Calculated properties

a mean-field microkinetic model on rev-vdW-DF2 (worse than guessing on published processes) run on thermal ALD Ir on Ir(100) (precursor: IrCp(CO)2, reactant: H2O), doses: 10 Pa for 2 s then 100 Pa for 10 s, with 5 s purges (remark: this model missed its lab check; the precursor already loosens a ligand as it lands; the model has no sink for the precursor's carbon, so any that stays limits growth; no growth of Ir, with solid C favoured; that may be false, as this functional puts deposition too far uphill) finished: net Ir gain per ALD cycle at a substrate temperature of 100 °C = 0.00 atoms/nm²